Calculations on the reaction B-N + NH3 → B-NH2 + H-N of one molecule with one B-N bond in a-SiBCN containing 8 at.% H (Si<sub>28</sub>B<sub>24</sub>N<sub>54</sub>C<sub>8</sub>H<sub>10</sub> cell) (at one representative 1.45 Å bond, attacked B coordinated to 2 N and 1 C, leaving N coordinated to 1 B and 2 Si at 104° and 116° to that bond) with transition-state theory on r2SCAN+rVV10 (remark: not checked against measurements; the glass is a bond-switching model; other bonds change too; this glass's gap and easiest reactions may be those of defects; includes the molecule's move from another atom, where it may react more easily; the attacked bond doesn't fully break; no tunnelling or back reaction) yield a log10 of the rate constant in s⁻¹ from the pre-reaction complex at 400 °C of -12.1 and a log10 of the rate constant in s⁻¹ from the pre-reaction complex at 900 °C of -1.2. With r2SCAN+rVV10, we obtain for wurtzite GaN containing 16.7 at.% neodymium relative to total cations (stress-free, Ga<sub>40</sub>Nd<sub>8</sub>N<sub>48</sub> SQS supercell, one configuration, monodomain) (remark: not checked against measurements) a C<sub>11</sub> of 273 GPa, a C<sub>12</sub> of 129 GPa, a C<sub>13</sub> of 107 GPa, a C<sub>33</sub> of 292 GPa and a C<sub>44</sub> of 69 GPa. With HSE06+rVV10 on r2SCAN+rVV10 geometries, we obtain for one Ga atom on free-standing monolayer 1H-MoSe2 with one Se vacancy in the upper face (where it lands from above, in a periodic sheet of 80 atoms) a HOMO energy relative to the vacuum level on the atom's side of -5.77 eV and a LUMO energy referenced to vacuum at the atom-bearing face of -4.39 eV. With DFT (r2SCAN), we obtain for an In atom (bonded to 4 O and 1 H; to 4 O without the defect; 1.85 Å from the defect) at an O vacancy holding one H (charge -1; as H on metal; the missing O was bonded to 2 Ga and 1 Zn; nearest metals Zn at 1.4 Å, Ga at 1.4 Å, Ga at 2.0 Å, Zn at 3.4 Å and Zn at 3.7 Å) in amorphous phase of InGaZnO<sub>4</sub> (3 K/ps quench) (remark: not checked against measurements; a learned potential made the glass; it may ionize in a larger cell; metals trap two of the electrons, and in HSE06 such forms are almost never as stable as charge +1; without the cell's charged background, about 0.2 eV higher per unit of positive charge; with the core hole its sign may differ) a ΔE<sub>B</sub>(In 1s, initial state) with respect to the pristine-film In average of 0.14 eV and an initial-state ΔBE(In 1s) vs. the same atom without the defect of -0.47 eV. With rev-vdW-DF2, we obtain for the reaction Al(C2H5)(acac)* → Al(acac)* + C2H5* on Al-terminated RuAl(100) (acac: acetylacetonate) a d<sub>TS</sub>(Al-C), breaking bond of 2.41 Å, a ν<sub>imag</sub> of the transition state (magnitude, slab frozen) of 430 cm⁻¹, a net adsorbate charge at the transition state from Bader analysis of -2.53 e and a zero-point energy correction to the forward activation energy of -0.08 eV. With DFT (r2SCAN), we obtain for a Zn atom (neighbours O at 1.93, 1.97 and 2.01 Å; H at 1.62 Å; nearest metal Zn at 3.00 Å; 1.62 Å from the defect) at interstitial H (charge -1; as H on metal; nearest metals Zn at 1.6 Å, In at 2.1 Å, Zn at 2.5 Å, Ga at 2.5 Å and Zn at 3.2 Å) in amorphous In-Ga-Zn-O (In:Ga:Zn = 2:1:2) (remark: not checked against measurements; a learned potential made the glass; usually not the lowest form at this charge; includes a lasting rearrangement of the glass; without the cell's charged background, about 0.2 eV higher per unit of positive charge; with the core hole its sign may differ) a ΔE<sub>B</sub>(Zn 1s, initial state) with respect to the pristine-film Zn average of 0.19 eV and an initial-state ΔBE(Zn 1s) vs. the same atom without the defect of 0.25 eV. Calculations on an In atom (bonded to 6 O at 2.06 to 2.51 Å) in In-Zn-O in the amorphous phase (In:Zn at. ratio 2:1) (no defects, quench #1) with LAK on r2SCAN geometries (remark: such values missed their lab check, which had only other elements; a learned potential made the glass; the sign means little, as η is near 1) yield a ¹¹⁵In C_Q of 191 MHz. With DFT (r2SCAN), we obtain for an oxygen interstitial in cubic Mo (Im-3m) (lowest-energy site, O coordinated by 6 Mo) a smallest ħω of the three localized O modes in a rigid host lattice of 12 meV, an energy quantum of the second-highest of the three localised oxygen vibrations with the host held fixed of 12 meV and a highest vibrational mode energy ħω of O (host atoms fixed) of 95 meV. With RPBE//r2SCAN+rVV10, we obtain for the etch step *Ru + *OH + HBr(g) → *Ru-Br + H2O(g) (HBr turning OH into H2O; once the site has reacted with 1 HBr) on Ru(0001), with a quarter layer of O in hcp hollows (2×2) (1.01 nm² slab cell) (remark: not checked against measurements; a barrierless path may exist; a higher saddle may lie on the way; a lower path may exist; the reference surface relaxed to a lower form; the saddle covers only a later part of the step; the saddle covers only part of the step; the saddle may be that of another motion) a reverse barrier height referenced to the adsorbed products of 0.14 eV. With HSE06-D3(BJ)//r2SCAN+rVV10, we obtain for the reaction OH* + HexSH → C6H13S* + H2O (HexSH = hexanethiol) on amorphous HfO<sub>2</sub> film surface with an areal OH density of 6.7/nm² (in-plane cell area 1.19 nm²) (remark: r2SCAN+rVV10 missed its lab check on barriers; a higher saddle may lie on the way; an approximate top, which may be no true saddle; one patch of a glass that a learned potential made) an activation barrier from the adsorbed state of 0.41 eV and a transition-state energy referenced to the reactants at infinite separation of -1.04 eV. With transition-state theory on rev-vdW-DF2//r2SCAN+rVV10, we obtain for the reaction C2H5O* + H2 → EtOH + H* at a full inhibitor layer of ethanol (bound by EtOH + OH* → C2H5O* + H2O; 5.4 per nm²) on amorphous Al2O3 with 7.2 OH per nm² (1.11 nm² cell, gas at 10 Pa) (remark: r2SCAN+rVV10 missed its lab check on layers' densities and losses; one patch of a glass that a learned potential made; the reference surface relaxed to a lower form; the slab has a lower form) an activation energy for reaction out of the adsorbed state from the Arrhenius equation at 250 °C of 1.40 eV, a log10 of the forward rate constant from the adsorbed state (s⁻¹) at 250 °C of -2.1, a log10 of the back-reaction rate constant in s⁻¹ at 250 °C of 12.6, an activation energy from the local Arrhenius slope for gaseous product desorption at 250 °C of 0.58 eV, a log10 k<sub>des</sub> (k<sub>des</sub> in s⁻¹) for the gaseous product at 250 °C of 12.5 and a base-10 logarithm of the reactive sticking coefficient, 250 °C of -16.9. With DFT (r2SCAN), we obtain for Rh (fcc) sigma-3 (112)[1-10] symmetric tilt grain boundary containing Cu (Rh-site substitution, d = 3.6 Å from the GB plane, GB area per solute 0.71 nm²) (remark: this method missed its lab check) a segregation energy relative to a substitutional site in bulk Rh (negative = favorable segregation) of -0.13 eV. With ωB97M-V/SMD//B3LYP-D4, we obtain for the aqueous cleavage of the B-N bond of B(OH)2-NHB(NH2)2 (a cluster model of boron nitride) by F⁻ (3 additional explicit H₂O, etchant at 1 mol L⁻¹, associative reaction path) (remark: this method missed its lab check) a G(INT3, adduct) − G(separated reactants) at 25 °C of 61.7 kJ/mol, a G<sub>rel</sub> of the 4th TS (B–N bond-breaking step, 25 °C, separated reactants as reference) of 73.2 kJ/mol and a Gibbs energy ΔG of the post-reactive complex relative to the reactants at infinite separation (25 °C) of 8.6 kJ/mol. With r2SCAN + a Boltzmann size-effect model, we obtain for orthorhombic LaPd (Cmcm) ((011)-oriented single crystal, current in the (011) plane at 90° to [100], completely diffuse boundary scattering at the surfaces) (remark: not checked against measurements; its bulk resistivity comes from a calculation that missed its lab check) a ρ<sub>film</sub> (5 nm, 295 K) of 47.1 μΩ·cm, a ρ<sub>film</sub> (10 nm, 295 K) of 37.5 μΩ·cm and a ρ<sub>film</sub> (20 nm, 295 K) of 32.8 μΩ·cm. Calculations on a C atom (in C7H6O; bonded to H, O and C, and to N of the surface) of reacted benzaldehyde (inserted into a surface Si-N bond) on amorphous Si3N4 with 4.3 NH2 and 4.3 NH per nm² (coverage 0.86 per nm²) with PBEsol ΔSCF on r2SCAN+rVV10 geometries (remark: its lab check passed, but had no case like this; one small patch, and a learned potential made the glass; the surface is metastable, as it has a lower form; other products may be lower) yield a binding energy E<sub>b</sub> of the carbon 1s level with respect to the vacuum level of the surface without adsorbates (calibrated to one measured line) of 291.84 eV. Calculations on the gas-phase dissociative ionization e⁻ + GeH2(OMe2) → GeH2⁺ (as loosely held pieces) + Me2O + 2 e⁻ with PBE0-D3(BJ)//ωB97X-D3(BJ) (remark: not checked against measurements) yield a 0 K thermochemical limit for the reaction of 9.49 eV. With RPBE on r2SCAN+rVV10 geometries, we obtain for a shorted SrMoO<sub>3</sub>(001)/BaTiO<sub>3</sub>(001)/SrMoO<sub>3</sub>(001) MFM stack (tetragonal P4mm ferroelectric, MoO<sub>2</sub> electrode termination) (17 cation layers, BaO-terminated, cubic perovskite SrMoO<sub>3</sub> strained to match the film, abrupt interfaces, single domain) (remark: not checked against measurements; carriers spilled into the film in r2SCAN+rVV10, so barriers and fields reflect a pinned band edge, not the interface) an out-of-plane electric field in the film (negative when opposite to the polarization) of -1.6 MV/cm. With transition-state theory on r2SCAN+rVV10, we obtain for the reaction SiHCl3(g) → SiHCl2* + Cl* (dissociative adsorption) at two neighbouring top atoms (bare Si and bare Si) on H-covered Si(111) surface, apart from the reacting sites (in-plane supercell area 1.15 nm²) (remark: this method missed its lab check on barriers) a log10 of the rate constant in s⁻¹ from the adsorbed state at 800 °C of 10.5. Calculations on the reaction [C5H14NSi]* + TaCl5 → Cl* + [C5H14NSi]TaCl4* at a full inhibitor layer of (dimethylamino)trimethylsilane (bound by SiMe3(NMe2) → SiC5H14N* + ½ H2; 2.0 per nm²) on bare W(110) (1.48 nm² cell) with r2SCAN+rVV10 (remark: not checked against measurements; other bonds change too) yield a ΔE<sub>rxn</sub> (separated reactants → adsorbed products) of -2.01 eV. With r2SCAN with spin–orbit coupling, we obtain for Cs4Au7Sn2 (R-3m) (r2SCAN structure) an average carrier speed at the Fermi level of 5.40 ×10⁵ m/s. With LAK + Boltzmann transport with a constant mean free path, we obtain for SrZn5 (Pnma) (r2SCAN structure, axes b < c < a) (remark: not checked against measurements) an orbital MR (B ⊥ I, Bλ = 100 T nm, three-axis average) of 5.6 %, an orbital MR (B ⊥ I, Bλ = 1000 T nm, three-axis average) of 94 %, an orbital magnetoresistance with field parallel to current (average of three axes, B times mean free path = 100 T nm) of 3.1 % and an orbital magnetoresistance with field parallel to current (average of three axes, B times mean free path = 1000 T nm) of 38 %. With DFT-PBEsol, we obtain for wurtzite Ga<sub>0.75</sub>Sc<sub>0.25</sub>N containing 16.7 at.% indium relative to total cations (stress-free, single Ga<sub>28</sub>Sc<sub>12</sub>In<sub>8</sub>N<sub>48</sub> special quasirandom structure, collective polarization reversal through the hexagonal-BN-like intermediate) (remark: not checked against measurements) an activation barrier for ferroelectric switching of 227.6 meV per formula unit, an energy difference between the reversed and initial states at fixed dopant positions of 1.2 meV per formula unit and a half the switched polarization along c of 117.7 μC cm⁻². With scalar-relativistic PBE0, we obtain for the C + P system (two neutral atoms in free space) (lowest-energy state found, with respect to the isolated atoms) (remark: not checked against measurements) an interaction energy at a separation of 0.3 Å of 970.2 eV, an interaction energy at a separation of 0.35 Å of 672.8 eV, an interaction energy at a separation of 0.4 Å of 477.2 eV, an interaction energy at a separation of 0.45 Å of 346.3 eV, an interaction energy at a separation of 0.5 Å of 257.2 eV and an interaction energy at a separation of 0.6 Å of 151.7 eV. Calculations on a Ga atom (bonded to 4 O; 2.82 Å from the defect) at interstitial H (charge +1; as a hydroxyl; nearest metals In at 2.6 Å, In at 2.7 Å, In at 2.8 Å, Ga at 2.8 Å and In at 2.9 Å) in amorphous In-Ga-Zn-O (In:Ga:Zn = 3:1:2) with LAK on r2SCAN geometries (remark: such values missed their lab check; a learned potential made the glass) yield a ⁷¹Ga quadrupolar coupling constant C_Q of 11.6 MHz. Calculations on an O vacancy that has trapped two H in amorphous Ga–Zn oxide of composition Ga:Zn = 5:1 (8 sampled electron trap sites, E<sub>F</sub> at the CBM) with hybrid DFT (HSE06) (remark: a learned potential made the glass; not checked against measurements) yield a fraction of sites with stable charge state 0 of 88 % and a fraction of sites with stable charge state +2 of 12 %. Calculations on an O atom (bonded to 3 Ga; 3.32 Å from the defect) at interstitial H (charge +1; as a hydroxyl; nearest metals Ga at 2.4 Å, Ga at 2.5 Å, In at 2.5 Å, Ga at 2.8 Å and Ga at 2.9 Å) in In-Ga-O in the amorphous phase (In:Ga at. ratio 1:5) with DFT (r2SCAN) (remark: such values missed their lab check; a learned potential made the glass) yield a ¹⁷O quadrupolar coupling constant C_Q of 3.97 MHz and a η (EFG) of 0.43. Calculations on the gas-phase ligand exchange Al(CH3CH(CH3)O)(CH3)2 + Si2H6 → AlH(CH3CH(CH3)O)(CH3) + CH3SiH2SiH3 with transition-state theory with Eckart tunneling on r2SCAN-D4//ωB97X-D3(BJ) (remark: not checked against measurements) yield a log₁₀[k<sub>∞</sub>(100 °C)/(cm³ molec⁻¹ s⁻¹)] of -29.1, a log₁₀[k<sub>∞</sub>(200 °C)/(cm³ molec⁻¹ s⁻¹)] of -26.3, a log₁₀[k<sub>∞</sub>(300 °C)/(cm³ molec⁻¹ s⁻¹)] of -24.6 and a log₁₀[k<sub>∞</sub>(400 °C)/(cm³ molec⁻¹ s⁻¹)] of -23.3. With DFT (LDA), we obtain for rutile TiO2 with 1 Mg for Ti and 1 interstitial Mg in 16 formula units (lowest arrangement found, stress-free, space group Cm, the ideal rutile cell's axes a ≤ b) (remark: not checked against measurements; the rutile cell can't hold a distortion that may lower it; undoped rutile TiO2 comes out much too soft; includes local shifts around the defects) a mean polar off-centring of titanium along the a axis of 0.000 Å, an average polar displacement of Ti along b of 0.010 Å, a mean Ti polar displacement along the c axis of 0.000 Å and an ionic polarization calculated from formal charges of 1.7 μC cm⁻². Calculations on substitutional Sb on the W site in freestanding 2H-WS<sub>2</sub> monolayer with r2SCAN+rVV10 (remark: a lower bound, as the guest's own compounds aren't counted; not checked against measurements) yield a ΔH<sub>f</sub>(q = 0), W-rich, Sb referenced to its elemental solid of 5.90 eV and a ΔH<sub>f</sub>(q = 0), S-rich, Sb referenced to its elemental solid of 3.35 eV. Calculations on the Br + Lu system (two neutral atoms in free space) (lowest electronic state located, positive if the negative end points away from Lu) with scalar-relativistic r2SCAN yield a dipole moment function μ(R) at R = 0.8 Å of 1.29 D, a dipole moment function μ(R) at R = 0.9 Å of -1.11 D, a dipole moment function μ(R) at R = 1 Å of -1.84 D, a dipole moment function μ(R) at R = 1.1 Å of -2.20 D, a dipole moment function μ(R) at R = 1.2 Å of -2.00 D and a dipole moment function μ(R) at R = 1.3 Å of -1.04 D. With rev-vdW-DF2, we obtain for the CH<sub>3</sub>C(O)O adsorbate on Cu(111) a net Bader charge of the adsorbate of -0.62 e, an adsorption-induced work function shift Δφ for a surface area of 0.9 nm² per adsorbate of -0.43 eV and a highest harmonic vibrational frequency of the adsorbate of 3070 cm⁻¹. With optB88-vdW//rev-vdW-DF2, we obtain for SiH<sub>2</sub>I(ads) → SiHI(ads) + H(ads) on Si-terminated Mo<sub>5</sub>Si<sub>3</sub>(110) (remark: not checked against measurements) a Δ<sub>r</sub>E for separately adsorbed species of -0.10 eV.